{"compound": "tetragonal NpFe2Ge2(100) surface", "space_group": "No. 139", "system": "4.0 Å thick film", "method": "TM", "calculated band gap [eV]": 0.00}
{"compound": "trigonal BaGaGeH(11-20) surface", "space_group": "No. 156", "system": "8.6 Å thick film", "method": "HSE06", "calculated band gap [eV]": 0.97}
{"compound": "ScHf2Zn9", "system": "thin film exposing the (100) face, approximately 8 Å thick, indexed in the ordered unit cell, with Ag on the outermost Zn sites", "method": "HSE06", "calculated band gap [eV]": 0.00}
{"compound": "monoclinic BiSb3S2Se2Te2", "space_group": "No. 6", "method": "r2SCAN-L", "calculated band gap [eV]": 0.37}
{"compound": "MgCd4Se5", "system": "(010) film, about 9 Å thick ({110} on the underlying cubic axes), with S for the outermost Se", "method": "r2SCAN", "calculated band gap [eV]": 2.09}
{"compound": "BaRh2In", "system": "thin film exposing the (10-10) face, ~12 Å thick, indexed on the ordered crystal's axes", "method": "HSE06", "calculated band gap [eV]": 0.00}
{"compound": "Ti2Ni3Si4", "space_group": "P-3m1", "system": "(11-20) surface, 7.6 Å film", "method": "HSE12s", "calculated band gap [eV]": 0.00}
{"compound": "orthorhombic HfTi2O(100) surface", "space_group": "No. 65", "system": "4.6 Å thick film", "method": "HSE06", "calculated band gap [eV]": 0.00}